Computed values

Compound	Space group	System	Method	Remark	Result
bare (111) face of copper	-	reaction [C2H3O2]* + Hf(NEtMe)4 → NEtMe* + [C2H3O2]Hf(NEtMe)3* (Hf(NEtMe)4 = tetrakis(ethylmethylamido)hafnium) at a full inhibitor layer of acetic acid (bound by AcOH → C2H3O2* + ½ H2; 6.7 per nm²), less one molecule per cell,, cell footprint 1.48 nm², gas pressure set to 10 Pa	transition-state theory on r²SCAN+rVV10	not checked against measurements; a product has no bond to the surface, and might desorb; an unconfirmed saddle; with estimated vibrations	log10 of the site-normalised net rate (s⁻¹) at 150 °C, parallel reactions not considered -13.3; log10 of the site-normalised net rate (s⁻¹) at 250 °C, parallel reactions not considered -11.6; log10 of the site-normalised net rate (s⁻¹) at 350 °C, parallel reactions not considered -10.4
vapor-phase ligand metathesis of SiCl4 with BH3 giving SiHCl3 and BH2Cl	-	-	transition-state theory with Eckart tunneling on CCSD(T)//ωB97X-D3(BJ)	not checked against measurements	log10 of the bimolecular rate constant in cm³/(molecule·s) at 100 °C (high-pressure limit) -23.0; log10 of the bimolecular rate constant in cm³/(molecule·s) at 200 °C (high-pressure limit) -20.9; log10 of the bimolecular rate constant in cm³/(molecule·s) at 300 °C (high-pressure limit) -19.4; log10 of the bimolecular rate constant in cm³/(molecule·s) at 400 °C (high-pressure limit) -18.4
Mo self-diffusion along the Σ11 (113)[1-10] symmetric tilt grain boundary in bcc Mo	-	-	DFT-r2SCAN	this method missed its lab check	E_vf of Mo 1.33 eV; self-interstitial formation energy E_f^SIA of Mo 1.15 eV
wurtzite GaN carrying Mg on the cation sublattice at 4.17% site occupancy and O on the anion sublattice at 4.17% site occupancy	-	zero external stress, single Ga46Mg2N46O2 SQS cell, lowest-lying free (unconstrained) switching path found, 48-f.u. cell	r²SCAN+rVV10	-	V‡ per cation site 23.27 Å³; c/a ratio at the saddle point 1.645; calculated electronic band gap (at the transition state) 2.12 eV
gas-phase dissociative ionization e⁻ + Ga(OMe) → Ga + OCH3⁺ (rearranged) + 2 e⁻	-	-	ωB97M-V//ωB97X-D3(BJ)	not checked against measurements	0 K thermochemical limit for the reaction 11.19 eV
amorphous In-Ga-Zn oxide (In:Ga:Zn = 1:1:4)	-	O atom (of a hydroxyl; neighbours Ga at 1.99 Å (which has 5 O), Zn at 2.01 Å (4 O), Zn at 2.18 Å (5 O); H at 0.979 Å; 0.98 Å from the defect) at interstitial H (charge +1; as a hydroxyl; nearest metals Zn at 2.4 Å, Ga at 2.5 Å, Zn at 2.7 Å, Zn at 2.7 Å and Zn at 2.7 Å)	LAK ΔSCF on r²SCAN geometries	a learned potential made the glass; includes a lasting rearrangement of the glass; without the cell's charged background, about 0.2 eV higher per unit of positive charge	XPS chemical shift ΔE_b of the O 1s level relative to its mean in the defect-free film 1.63 eV
Ta–ligand bond breaking in Ta(N(CH3)2)5* to form Ta(N(CH3)2)4* and N(CH3)2* on the Al-terminated Al3Ta(110) slab	-	-	harmonic transition-state theory on RPBE//rev-vdW-DF2	the reactant is unbound in this method, so this means little	log10 of the forward rate constant in s⁻¹ at 200 °C -9.1; log10 of the forward rate constant in s⁻¹ at 300 °C -6.0; log10 of the forward rate constant in s⁻¹ at 400 °C -3.8
C at an interstitial site of the asymmetric 104° (2 -3 5)/(-1 0 -1) grain boundary in NiSi with the MnP structure	-	site 76 of 147, sorted from most to least stable with an ML potential, 0.79 solute atoms nm⁻²	r²SCAN + Landauer transport	this method missed its lab check on pure metals' clean boundaries; may depend on the cell's size; may not be converged	added area-specific resistance vs. the undoped boundary 0.17 fΩ m²; resistance-area product 2.11 fΩ m²; mean reflection coefficient for electrons arriving from the (2 -3 5) grain 54.1 %; mean reflection coefficient for electrons arriving from the (-1 0 -1) grain 57.5 %; Landauer conductance per unit area 0.2648 ×10¹⁵ S/m²
amorphous Al2O3 with 7.2 OH per nm²	-	etch step *Al + *OH + HCl(g) + H2O(g) → *Al-Cl + H2O(g) + H2O(g) (HCl turning OH into H2O, with H2O as the proton's relay), 1.11 nm² cell	rev-vdW-DF2//r²SCAN+rVV10	not checked against measurements; a barrierless path may exist; a higher saddle may lie on the way; one patch of a glass that a learned potential made; other bonds change too; the saddle covers only a later part of the step; the saddle covers only part of the step; the saddle may be that of another motion; the surface is metastable, as it has a lower form	transition-state energy relative to the adsorbed products 0.19 eV
an O vacancy with added F near the interface of amorphous SiO2 on amorphous InGaZnO4 (model 2)	-	0.5 Å into the amorphous SiO2 from interface 2	DFT-HSE06	one site in one model; includes a wider rearrangement of the stack; not checked against measurements	F binding energy at fixed charge state q = +1 (free-atom reference, positive = bound) 6.73 eV; binding energy of F relative to a free F atom (positive if bound), Fermi level at the VBM of amorphous InGaZnO4 3.62 eV; energy required to remove the F atom to a free atom, with the Fermi level at midgap of amorphous InGaZnO4 4.94 eV; detachment energy of fluorine as a free atom when the Fermi level lies at the conduction band edge of amorphous InGaZnO4 6.20 eV
anatase TiO2	#141	H_i, defect charge +1, Cs point symmetry	DFT-r2SCAN	-	H-O bond distance at the defect site 0.976 Å; H···A distance (A = nearest acceptor faced by the defect H, here O) 2.106 Å; total spin magnetic moment 0 μB
amorphous Ga-Zn oxide (Ga:Zn = 1:2)	-	O atom (neighbours Zn at 1.93 Å (which has 4 O), Zn at 1.97 Å (4 O), Ga at 1.99 Å (3 O), Zn at 2.28 Å (5 O); 2.59 Å from the defect) at an O vacancy (charge +1; the missing O was bonded to 1 Ga and 2 Zn; nearest metals Ga at 1.7 Å, Zn at 2.0 Å, Zn at 2.3 Å, Ga at 3.2 Å and Ga at 3.5 Å)	DFT-r2SCAN	not checked against measurements; a learned potential made the glass; this form is never the stable one in HSE06	Fermi contact coupling A_iso of ¹⁷O -58.6 MHz; smallest-magnitude principal value of the ¹⁷O hyperfine tensor -46.6 MHz; intermediate-magnitude principal value of the ¹⁷O hyperfine tensor -46.7 MHz; principal ¹⁷O hyperfine coupling constant of largest magnitude -82.4 MHz
gas-phase ion-pair formation e⁻ + GeH3(NHMe) → GeH2(NHMe)⁺ + H⁻ + e⁻	-	-	ωB97M-V//ωB97X-D3(BJ)	not checked against measurements	0 K thermochemical limit for the reaction 9.19 eV
non-crystalline In-Zn oxide of metal composition In:Zn = 1:3	-	In atom (bonded to 6 O; 2.79 Å from the defect) at interstitial H (charge -1; as H on metal; nearest metals Zn at 1.6 Å, Zn at 1.7 Å, In at 2.7 Å, Zn at 2.7 Å and In at 2.8 Å)	DFT-r2SCAN	such values missed their lab check, which had only other elements; a learned potential made the glass; usually not the lowest form at this charge	¹¹⁵In C_Q -84 MHz; asymmetry parameter of the nuclear quadrupole interaction 0.84
wurtzite Al0.75Sc0.25N with Ga on 16.7% of the cation sites	-	(0001) film at -2% biaxial strain, one quasi-random Al28Sc12Ga8N48 cell	DFT (LDA)	not checked against measurements	piezoelectrically stiffened longitudinal sound velocity along the c axis 9.03 km/s
CaCu5-type YCu5	#191	after r2SCAN structural relaxation	r²SCAN + spin-orbit coupling + Boltzmann transport with a constant relaxation time	the same calculation in r2SCAN missed its lab check on Hall coefficients for a constant mean free path; so anisotropic that a polycrystal's value can lie far from the mean	ordinary low-field Hall coefficient R_H for B ∥ a at 295 K (negative for electrons) -0.853 ×10⁻¹⁰ m³/C; normal Hall coefficient at 295 K in a weak magnetic field parallel to c (negative for n-type conduction) -4.35 ×10⁻¹⁰ m³/C; directionally averaged low-field Hall coefficient R_0 at T = 295 K -2.02 ×10⁻¹⁰ m³/C
Si	-	Cr_Si, charge -1, spin 3/2, about C3v symmetry, nucleus: Si with 3 Si at 2.32 to 2.36 Å and 1 Cr at 2.43 Å, 2.43 Å from the atom with the most spin, mean of 3 alike	DFT-HSE06	-	atomic spin population (Voronoi partitioning) -0.137 electrons; s-projected spin magnetization within the atom's PAW sphere -0.024 electrons; site-projected net spin of p character (PAW sphere) -0.076 electrons; integrated d spin density inside the atomic PAW sphere 0.010 electrons
gaseous SnF2Br2	-	name: dibromodifluorotin	binary-encounter-Bethe (BEB) theory on Hartree-Fock orbitals with an ωB97M-V threshold	not checked against measurements	total electron-impact ionization cross section at 100 eV 11.2 Å²; total electron-impact ionization cross section at 200 eV 9.03 Å²; total electron-impact ionization cross section at 500 eV 5.40 Å²; total electron-impact ionization cross section at 1000 eV 3.30 Å²
HfO2 (polar orthorhombic Pca2₁) doped with Bi on 6.25% of the cation sublattice and charge-balanced by vacancies on 1.56% of O sites	-	fully relaxed, single Hf30Bi2O63 SQS	DFT-PBEsol	not checked against measurements	orientationally averaged ε_∞ 5.26
gas-phase ion-pair formation e⁻ + InH2(SMe) → InH(SMe)⁺ + H⁻ + e⁻	-	-	ωB97M-V//ωB97X-D3(BJ)	not checked against measurements	0 K thermochemical limit for the reaction 8.94 eV
anatase TiO2 with 2 Al for Ti and 1 O vacancy in 8 formula units	-	lowest arrangement found, (001) film at -2% biaxial strain, space group P1	DFT (LDA)	not checked against measurements; the anatase cell is partly reconstructed; functionals give different forms of the anatase cell	calculated electronic band gap 2.66 eV
m-ZrO2	-	(H_i–N_O) defect complex, charge +2, at a 3-fold site of O, C1 symmetry, local vibrational mode: the 3rd highest of 3, mainly a stretch of O-N	PBEsol at r²SCAN's lattice	its lab check passed, but had no case like this	ν_harm 894 cm⁻¹
amorphous Ga-Zn oxide (Ga:Zn = 5:1)	-	O atom (bonded to 1 Ga and 2 Zn at 1.82 to 2.01 Å), defect-free, quenched sample 1	r²SCAN with semicore states	such values missed their lab check; a learned potential made the glass	NQCC C_Q for ¹⁷O 6.26 MHz
the reaction HCN* → CH* + N* on Si-terminated NiSi2(111)	-	-	r²SCAN+rVV10//rev-vdW-DF2	not checked against measurements	reaction energy with each species adsorbed separately 1.17 eV
HCl-mediated Ga–As bond scission in the GaAs model cluster Ga(OH)2(H2O)-AsH2 in water	-	3 more waters included explicitly, 1 mol dm⁻³ etchant with its components already associated, proceeds directly with no adduct	ωB97M-V/C-PCM//B3LYP-D4	this method missed its lab check; the change with temperature is unreliable; a lower path may exist; the metal has fewer neighbors than in many solids, so may react far more easily than its film; the metal may hold too few waters; ωB97M-V's barriers on metals are below measured ones	log10(k_Eyring/s⁻¹) per bond at 80 °C with 1 mol/L pre-associated etchant -2.4
non-crystalline In-Zn oxide of metal composition In:Zn = 2:1	-	O atom (of those within 4 Å) whose 1s level changes most at an O vacancy holding one H (charge -1; with two electrons trapped on metals)	LAK ΔSCF on r²SCAN geometries	not checked against measurements; a learned potential made the glass; without the cell's charged background, about 0.2 eV higher per unit of positive charge; most sites may ionize in a larger cell; some sites aren't minima in HSE06; most sites include a lasting rearrangement of the glass; most sites are probably less stable than at charge +1	average O 1s chemical shift from the mean oxygen binding energy in the defect-free film (4 sites) -0.45 eV; lowest O 1s core-level shift among 4 sites, relative to the mean O 1s binding energy of the defect-free film -0.82 eV; O 1s core-level binding energy shift relative to the O average in the defect-free film (maximum over 4 sites) 0.00 eV
bare Cu(111) surface relative to amorphous SiO2 with 4.1 OH nm⁻²	-	initial uptake of Hf(NO3)4 with no inhibitor, precursor supplied at 10 Pa	transition-state theory on optB88-vdW//r²SCAN+rVV10 (no better than guessing on published processes)	r2SCAN+rVV10 missed its lab check on sticking probabilities; first steps on ideal surfaces, not a film's selectivity; one patch of a glass that a learned potential made; the limits are for a further step that takes 1 s or no time; the slab has a lower form; this approach missed its lab check on selectivity; uptake on Cu(111) may be too high	lower bound on the orders of magnitude by which uptake is faster on Cu(111) than on SiO2 at 150 °C 0.0; upper limit of the log10 uptake-rate ratio Cu(111)/SiO2 at 150 °C 1.5
gas-phase ion-pair formation e⁻ + CoCp(CO)2 → Co(CO)2⁺ + Cp⁻ + e⁻	-	-	PBE0-D3(BJ)//ωB97X-D3(BJ)	not checked against measurements	0 K thermochemical limit for the reaction 8.50 eV
wurtzite ZnO	P63mc	Cu on Zn's site next to a vacancy of Zn, charge 0, spin 3/2, about C1 symmetry, nucleus: Zn with 4 O at 1.94 to 2.01 Å, 4.57 Å from the atom with the most spin	r²SCAN on HSE06 geometries	another electronic state than HSE06's; sensitive to the k-mesh; the isotropic part lacks core polarization	⁶⁷Zn isotropic hyperfine interaction A_iso -6.25 MHz; axial hyperfine parameter b(⁶⁷Zn) (where A∥ = a + 2b) -0.63 MHz
wurtzite-type Al0.75Sc0.25N with yttrium substituted on 8.33% of the cation sites	-	(0001) film, 0% epitaxial strain, one Al32Sc12Y4N48 SQS supercell	r²SCAN+rVV10	the same calculation in HSE06 missed its lab check	calculated electronic band gap (counting any defect levels) 3.63 eV
BSG oxide with a 4:15 B-to-Si atomic ratio (simulation cell Si30B8O72)	-	reaction Si-O + HF → Si-F + H-O of one molecule with one Si-O bond, in the transition-state structure for one 1.63 Å bond of the attacked SiO4 unit, selected for a low-energy TS, the leaving O bridging 2 Si at an angle of 133°	r²SCAN+rVV10	the glass is a bond-switching model	QTAIM charge of the attacked Si center 3.26 e; Bader charge on the leaving O atom -1.56 e; Bader charge of the fluorine from the molecule -0.81 e; QTAIM charge of the transferred H atom 0.69 e
shorted KNbO3 FeCAP (P4mm phase, (001) orientation) with SrO-terminated SrVO3(001) on both sides	-	17-cation-layer film, NbO2 termination, SrVO3 (cubic perovskite) strained to the film lattice, abrupt monodomain model	spin-polarized r²SCAN+rVV10 on geometries relaxed without spin	the same calculation in r2SCAN+rVV10 missed its lab check; sensitive to the k-mesh; carriers spilled into the film in r2SCAN+rVV10, so barriers and fields reflect a pinned band edge, not the interface; includes any change in the interface's bonding	Φ_n(P away from electrode) − Φ_n(P toward electrode) 0.12 eV